With r2SCAN meta-GGA, we obtain for AgFeV2O7(1 0 0) (space group P-1) a surface formation energy of 0.5 J/m². Calculations on LuAlSi (space group Cmcm) with the bands' velocities (r2SCAN, with PBEsol's spin-orbit correction) yield an intraband plasma energy at the r2SCAN level of 4.49 eV. Calculations on TiTaSbO6 (space group Cc) with r2SCANh, of the electrons alone, at long wavelengths yield an optical anisotropy Δn of 0.126 and an index of refraction of 2.294. Calculations on LiCuO(1 1 0) (space group I4/mmm) with r2SCAN+U yield a surface formation energy of 0.5 J/m². With r2SCAN meta-GGA, we obtain for LiTi3N4 (space group Cmmm) a density ρ of 4.63 g cm⁻³, a formation energy with respect to competing phases of 17 meV per atom, a cohesive energy of 6.07 eV per atom and a DOS at E_F of 0.18 per eV per atom. Calculations on HfWO4 (space group I41/amd) with r2SCAN+U yield an elastic shear modulus of 148 GPa and a tensile modulus of 378 GPa. With r2SCAN meta-GGA, we obtain for Mg2PdIn (space group F-43m) a current spin polarisation (positive for majority spin) of 0.00 %, a minimum directional plasma frequency of 6.95 eV, a maximum plasma frequency over all directions of 6.95 eV, a ρ_0λ of 12.4 10⁻¹⁶ Ω m², a ρ_0λ along the optimal transport axis of 12.4 10⁻¹⁶ Ω m² and a ρ_0λ along the worst transport axis of 12.4 10⁻¹⁶ Ω m². With isotropic Eliashberg theory in r2SCAN, we obtain for AuCu3-type YSn3 (space group Pm-3m) an isotropic Eliashberg T_c (r2SCAN) of 7.5 K. With r2SCAN meta-GGA, we obtain for SnTe2 (space group P-3m1) a current spin polarisation (positive for majority spin) of 0.00 %, a minimum directional plasma frequency of 6.13 eV, a maximum plasma frequency over all directions of 7.26 eV, a ρ_0λ of 11.8 10⁻¹⁶ Ω m², a ρ_0λ along the optimal transport axis of 9.7 10⁻¹⁶ Ω m² and a ρ_0λ along the worst transport axis of 13.2 10⁻¹⁶ Ω m². Calculations on Ba3ZnO4(01-15) (space group R-3c) with r2SCAN+rVV10 (remark: perhaps lowered by a distortion) yield a surface formation energy of 0.9 J/m². With r2SCAN+D4, we obtain for Sb4Te2S (space group R-3m) a volume per atom of 31 Å³ per atom. With r2SCAN meta-GGA, we obtain for CuGa3P2Se2 (space group Cmm2) (carriers: holes, per-atom: 0.05) a r2SCAN superconducting transition temperature at a doping of 0.05 holes per atom of 0.0 K, a T_c (anisotropic, r2SCAN, 0.05 holes/atom) of 0.0 K, a r2SCAN λ_ep at a hole doping of 0.05 h⁺/atom of 0.251 and a r2SCAN ω_ln for hole doping of 0.05 per atom of 15.0 meV.